r2SCAN predicts that Fe0.65B0.25Si0.1 glass (remark: a learned potential made the glass; this method failed its lab check) has a vibrational thermal conductivity at room temperature of 0.85 W/(m·K).
r2SCAN gives Fe0.847B0.078P0.038Si0.028Cu0.007C0.002 glass (remark: a learned potential made the glass; this method failed its lab check) a vibrational thermal conductivity at room temperature of 0.94 W/(m·K).
r2SCAN gives Co0.7B0.25W0.05 glass (remark: a learned potential made the glass; this method failed its lab check) a vibrational thermal conductivity at room temperature of 0.83 W/(m·K).
r2SCAN gives Co0.72P0.17Nb0.06C0.05 glass (remark: a learned potential made the glass; this method failed its lab check) a vibrational thermal conductivity at room temperature of 0.77 W/(m·K).
r2SCAN predicts that amorphous Co60Ti19B14Si7 (remark: a learned potential made the glass; this method failed its lab check) has a vibrational thermal conductivity at room temperature of 0.90 W/(m·K).
r2SCAN predicts that amorphous Fe54Ni18P18B10 (remark: a learned potential made the glass; this method failed its lab check) has a vibrational thermal conductivity at room temperature of 0.80 W/(m·K).
r2SCAN predicts that amorphous Fe56Co20B16P8 (remark: a learned potential made the glass; this method failed its lab check) has a vibrational thermal conductivity at room temperature of 0.90 W/(m·K).
r2SCAN predicts that Fe0.65Si0.35 glass (remark: a learned potential made the glass; this method failed its lab check) has a vibrational thermal conductivity at room temperature of 0.88 W/(m·K).
r2SCAN gives Fe0.78Co0.12P0.1 glass (remark: a learned potential made the glass; some cells are partly ordered; this method failed its lab check) a vibrational thermal conductivity at room temperature of 0.95 W/(m·K).
r2SCAN predicts that Fe0.45B0.27Co0.15Ta0.13 glass (remark: a learned potential made the glass; this method failed its lab check) has a vibrational thermal conductivity at room temperature of 0.66 W/(m·K).
r2SCAN predicts that amorphous Cu44Zr44Al8Co2Hf2 (remark: a learned potential made the glass; this method failed its lab check) has a vibrational thermal conductivity at room temperature of 0.60 W/(m·K).
r2SCAN gives amorphous Fe66Co24B10 (remark: a learned potential made the glass; this method failed its lab check) a vibrational thermal conductivity at room temperature of 0.96 W/(m·K).
r2SCAN predicts that Ni0.6Co0.24B0.16 glass (remark: a learned potential made the glass; this method failed its lab check) has a vibrational thermal conductivity at room temperature of 1 W/(m·K).
r2SCAN gives amorphous Ni75P25 (remark: a learned potential made the glass; this method failed its lab check) a vibrational thermal conductivity at room temperature of 0.83 W/(m·K).
r2SCAN predicts that Co0.66Fe0.2B0.14 glass (remark: a learned potential made the glass; this method failed its lab check) has a vibrational thermal conductivity at room temperature of 0.95 W/(m·K).
r2SCAN predicts that Fe0.77B0.12Zr0.11 glass (remark: a learned potential made the glass; this method failed its lab check) has a vibrational thermal conductivity at room temperature of 0.83 W/(m·K).
r2SCAN gives Ni0.59Co0.26Hf0.15 glass (remark: a learned potential made the glass; some cells are partly ordered; this method failed its lab check) a vibrational thermal conductivity at room temperature of 0.73 W/(m·K).
r2SCAN predicts that Fe0.86B0.14 glass (remark: a learned potential made the glass; this method failed its lab check) has a vibrational thermal conductivity at room temperature of 0.97 W/(m·K).
r2SCAN predicts that amorphous Fe85P15 (remark: a learned potential made the glass; this method failed its lab check) has a vibrational thermal conductivity at room temperature of 0.94 W/(m·K).
r2SCAN gives Co0.43Cu0.142Nb0.142Ti0.142Zr0.142 glass (remark: a learned potential made the glass; this method failed its lab check) a vibrational thermal conductivity at room temperature of 0.74 W/(m·K).
r2SCAN gives Co0.65Zr0.15Fe0.14B0.06 glass (remark: a learned potential made the glass; this method failed its lab check) a vibrational thermal conductivity at room temperature of 0.80 W/(m·K).
r2SCAN gives Co0.6P0.25Zr0.15 glass (remark: a learned potential made the glass; this method failed its lab check) a vibrational thermal conductivity at room temperature of 0.67 W/(m·K).
r2SCAN gives Fe0.74B0.13Sc0.13 glass (remark: a learned potential made the glass; this method failed its lab check) a vibrational thermal conductivity at room temperature of 0.86 W/(m·K).
r2SCAN predicts that Fe0.62B0.29C0.09 glass (remark: a learned potential made the glass; this method failed its lab check) has a vibrational thermal conductivity at room temperature of 0.84 W/(m·K).
r2SCAN predicts that Fe-B-Ni glass (20 at.% B and 20 at.% Ni, balance Fe) (remark: a learned potential made the glass; this method failed its lab check) has a vibrational thermal conductivity at room temperature of 0.94 W/(m·K).